Within r²SCAN ΔSCF on r²SCAN+rVV10 geometries, a surface Ti atom (bonded to 8 Si, and to N of the adsorbate; level with the adsorbate-free surface's top heavy atom) beside intact adsorbed NF3 on bare TiSi₂ (001) substrate (C54 phase) (surface coverage 0.64 nm⁻²) (remark: its lab check passed, but had no case like this; the thin slab distorts; the surface is metastable, as it has a lower form; at best metastable, as a reacted form is lower) is found to have an EB(Ti 2p3/2) − EB(substrate Ti 2p3/2) of 0.40 eV, a Ti 2p3/2 core-level shift excluding final-state screening, relative to the same line of the substrate of 0.75 eV and a relaxation contribution to the Ti 2p3/2 chemical shift with respect to the substrate peak of -0.35 eV. A surface Ti atom (bonded to 5 N, and to F of the adsorbate; level with the adsorbate-free surface's top heavy atom; one of 4 alike) beside the adsorbed product of the step MoF6 → MoF5* + F* on bare (100) face of TiN (surface coverage 0.86 nm⁻²) was studied in RPBE ΔSCF on r²SCAN+rVV10 geometries (remark: its lab check passed, but had no case like this; the program warned about the relaxation's electronic state; may be in another magnetic state; the product may have lower forms; may include a change of magnetic state), where its EB(Ti 2p3/2) − EB(substrate Ti 2p3/2) equals -0.30 eV. Within PBEsol ΔSCF on r²SCAN+rVV10 geometries, a Ti atom (in C4H13N2OTi; bonded to 2 N and O, and to 2 O of the surface) of the adsorbed product of the step O-Ti(NMe2)3* + H2O → O-Ti(NMe2)2(OH)* + HNMe2 (earlier: Ti(NMe2)4 binds at O-H and loses NMe2 as HNMe2) on anatase TiO₂(001) hydroxylated to 4.7 terminal OH groups/nm² (surface coverage 0.78 nm⁻²) (remark: not checked against measurements; the real surface's full reconstruction is left out; the product may have lower forms; less sure for a transition metal in a compound) is found to have a core-level Ti 2p3/2 binding-energy shift (relative to Ti bonded to 4 N in gaseous Ti(NMe2)4) of 1.14 eV.